Computed values

Within TASK, a trivalent silicon defect bonded to three oxygen atoms near the interface of SiO<sub>2</sub> on the polar faces of 4H-SiC (4.6 Å into the amorphous SiO<sub>2</sub> from interface 1, the Si face (0001) of 4H-SiC against SiO<sub>2</sub>) (remark: one site in one model; the same calculation in HSE06 missed its lab check) is found to have a transition level above valence band of 4H-SiC (+1/0) of 1.52 eV.